First-principles data

+2%-strained platinum (111) surface with adsorbed O atoms / BEEF-vdW (Quantum ESPRESSO) / adsorption energy of oxygen at a coverage of 1/4 ML: -1.24 eV / adsorption energy of oxygen on increasing the coverage from 1/4 to 1/2 ML: -0.778 eV / work-function change Δφ at 1/4 monolayer: 0.21 eV / O–surface stretching frequency at 1/4 ML: 402 cm⁻¹
Σ5(310) molybdenum grain boundary with oxygen segregated to interstitial site 1 and carbon to both interstitial site 3 and the tight substitutional site / r2SCAN (CP2K, on a learned potential's structure, mesh ang: 28, transmission mesh ang: 130) / grain boundary specific resistivity: 2.434 fΩ m²